Crystal & Case & Functional & Remark & Result \\
\hline
two-step (AB) thermal ALD of Ni on single-crystal Ni(111), A = NiCl$_2$, B = Al(CH$_3$)$_3$ & doses: 10 Pa for 2 s then 100 Pa for 10 s, with 5 s purges & a mean-field microkinetic model on rev-vdW-DF2 (worse than guessing on published processes) & this model missed its lab check; growth may be false or begin too cold, as the functionals may put it too far downhill; saturation is unsure, as dense layers rebuild the surface; no growth of Ni, with solid C favoured & net number of Ni atoms deposited per unit area per cycle at 300 °C 0.00 atoms/nm²; net number of Ni atoms deposited per unit area per cycle at 400 °C 0.00 atoms/nm² \\
NiSi thermal ALD on Ni/Si-terminated NiSi(111) using Ni(allyl)Cp followed by SiH$_4$ & doses: 10 Pa for 2 s then 100 Pa for 10 s, with 5 s purges & a mean-field microkinetic model on r²SCAN+rVV10//rev-vdW-DF2 (worse than guessing on published processes) & this model missed its lab check; the model has no sink for the precursor's carbon, so any that stays limits growth; no growth of NiSi, with solid C favoured; that may be false, as this functional puts deposition too far uphill & net number of Ni atoms deposited per unit area per cycle at 200 °C 0.014 atoms/nm²; net number of Si atoms deposited per unit area per cycle at 200 °C 0.028 atoms/nm²; net number of Ni atoms deposited per unit area per cycle at 300 °C 0.020 atoms/nm²; net number of Si atoms deposited per unit area per cycle at 300 °C 0.040 atoms/nm² \\